PET-OMat-S (machine-learned potential) run on Be2Ru (P63/mmc, #194), neutral Ru-on-Be antisite defect (Ru_Be) (site 1 of 2), 36-atom cell, Be-rich finished: formation energy E_f = 2.74 eV
vdW-DF3-opt2 run on Ti3Pd4 (R-3, #148), neutral Ti-on-Pd antisite defect (Ti_Pd) (14-fold site), 28-atom cell, Pd-rich (remark: doubtful: it includes the strain energy of another functional's geometry) finished: formation energy E_f = 2.22 eV
GGA-PBEsol run on Sn3Ge2Si7 (Cm, #8), neutral missing Sn atom (v_Sn) (next to 1 Ge, 1 Si and 2 Sn), 36-atom cell, from the pure elements finished: formation energy E_f = 0.80 eV
PET-OMAD-S (machine-learned potential) run on SnPtS3Te (Cm), neutral Te-on-Sn antisite (site 2 of 2), 24-atom cell, from the pure elements (remark: doubtful: it includes the strain energy of another functional's geometry) finished: formation energy E_f = 1.50 eV